Calculated properties

r2SCAN run on CuGaAl2 (Cmcm, #63) finished: modulus of the gallium nuclear quadrupole coupling e²Qq/h = 20.6 MHz, max. NQR freq. (Ga) = 10.8 MHz, electric field gradient V_zz at Al = -0.37 ×10²¹ V/m², electric field gradient asymmetry η at the aluminum nucleus = 0.97, modulus of the aluminum nuclear quadrupole coupling e²Qq/h = 1.31 MHz, max. NQR freq. (Al) = 0.347 MHz
r2SCAN run on Ti4PdAg (P4/mmm, #123) finished: (ρλ)_max (worst transport axis) = 20.3 ×10⁻¹⁶ Ω m²
r2SCAN run on Pb2IF3 (Cmcm, #63) finished: effective mass of electrons in the layer plane = 0.42 m0, DOS effective mass m_d* of the conduction band = 0.52 m0, conduction-band effective DOS at 300 K = 9.5e+18 cm^-3, energy separation to the next conduction band = 0.00 eV, effective mass of holes = 1.3 m0, hole mass m_h along the layers = 0.89 m0
r²SCAN+rVV10 run on C10H9BrO5 (P-1, #2) finished: energy above the convex hull = 315 meV/atom, cohesive energy (E_coh) = 4.88 eV/atom, ρ_calc = 2.00 g/cm³
r²SCAN+rVV10 run on Fr3Rb2(O2)4 (C2/m, #12) finished: DOS at E_F = 0.62 per eV per atom
r2SCAN run on Sc2ZrPdCu2Al3 (Amm2, #38) finished: real part of the dielectric function at 633 nm = -0.49, imaginary part of the dielectric constant at a wavelength of 633 nm = 18
r2SCAN run on LaMgAg4Al2 (R-3m, #166) finished: V/N = 20.0 Å3/atom
r²SCAN+rVV10 run on NaMg2(SO3)2(OH)·H2O (P-1) finished: modulus of rigidity (G) = 27.0 GPa, modulus of elasticity = 68.7 GPa, Poisson's coefficient ν = 0.27, ρ_calc = 2.56 g/cm³, modulus of hydrostatic compression = 44.8 GPa, universal elastic anisotropy (A_U) = 1.9
r²SCAN+rVV10 run on CsCuPS4 (I4/mcm, #140) finished: average Bader volume per Cs atom = 37.6 Å^3, average Bader volume per Cu atom = 16.1 Å^3, average Bader volume per P atom = 10.5 Å^3, average Bader volume per S atom = 32.9 Å^3
r2SCAN run on Ti2S3 (R-3c, #167) (remark: metallic, and in good metals electrons carry most of the heat) finished: K/μ = 1.68, longitudinal sound velocity = 7.17 km s⁻¹, v_t = 4.13 km s⁻¹, average sound velocity = 4.58 km s⁻¹, Debye temperature = 522 K, minimum lattice thermal conductivity = 1.3 W/mK
r2SCAN run on Au6GaBi (P4/mmm, #123) finished: L* value = 87, a* value = 0.00, color parameter b* = 8, chroma (C*_ab) = 8
r²SCAN+rVV10 run on Rb3Bi2SbTe6 (C2/m, #12) finished: mean Bader charge on rubidium atoms = 0.77 e, mean Bader charge on bismuth atoms = 0.89 e, mean Bader charge on antimony atoms = 0.74 e, mean Bader charge on tellurium atoms = -0.80 e
r²SCAN+rVV10 run on Na2(NH3)3BC3N3 (Cmc21, #36) finished: hole effective mass along c = 1.5 m0, hole effective mass along [100] = 4.8 m0, hole effective mass along [010] = 20 m0
r²SCAN+U+rVV10 run on K6Mn3Br14 (P3, #143) finished: energy above the convex hull = 53 meV/atom, ρ_calc = 3.31 g/cm³
r²SCAN+U+rVV10 run on K3Na3VCl8 (R-3m) finished: DOS effective mass m_d* of the conduction band = 2.1 m0, conduction-band effective DOS at 300 K = 7.5e+19 cm^-3, E(next same-spin CB) − E(lowest CB) = 0.24 eV, spin splitting between the conduction band edges = 0.26 eV, effective mass of holes = 33 m0, valence-band density-of-states effective mass = 18 m0
r2SCAN run on Zr2Ru3Sb2 (R3m, #160) finished: DOS effective mass m_d* of the conduction band = 10 m0, conduction-band effective DOS at 300 K = 8e+20 cm^-3, energy separation to the next conduction band = 0.00 eV, effective mass of holes = 0.44 m0, valence-band density-of-states effective mass = 0.92 m0, N_v at 300 K = 2.2e+19 cm^-3
r²SCAN+rVV10 run on TlNbO3 (R-3) finished: conduction-band effective mass = 1.20 m0
r2SCAN run on CaAuScSe3 (P21/m, #11) finished: modulus of the scandium nuclear quadrupole coupling e²Qq/h = 4.17 MHz, max. NQR freq. (Sc) = 0.822 MHz
r²SCAN+rVV10 run on Sn3(P2O7)2 (P-1, #2) finished: electron mass parallel to the a-axis = 0.74 m0, m_e* at 2° from the (010) plane normal = 9.0 m0, effective electron mass along c* = 29 m0
r²SCAN + spin-orbit coupling run on sodalite-type Sr4Al6O12(SO4) (I-43m, #217) finished: VB spin splitting = 0.00 meV, conduction band spin-splitting energy = 0.00 meV
r2SCAN run on Ba2Mg4AgSn3 (P-4m2, #115) finished: unscreened Drude plasma energy = 2.88 eV, minimum unscreened plasma energy over polarizations = 1.79 eV, energy of the lowest plasmon mode = 10.75 eV, solar absorptivity of the opaque material = 51 %, visible light transmittance of a 10 nm film = 29 %, spectral width of the indefinite-permittivity range = 0.14 eV
r²SCAN+rVV10 run on NiFeTe (P-3m1) finished: formation energy per atom = -0.13 eV/atom
r2SCAN run on ZrPd2P2 (P-3m1, #164) finished: reflectance at 450 nm = 47 %, reflectance at 550 nm = 43 %, reflectance at 633 nm = 48 %, reflectance at 650 nm = 49 %
r2SCAN run on V2CoPd9 (P4/mmm, #123) finished: magnetic moment per atom = 0.00 μB/atom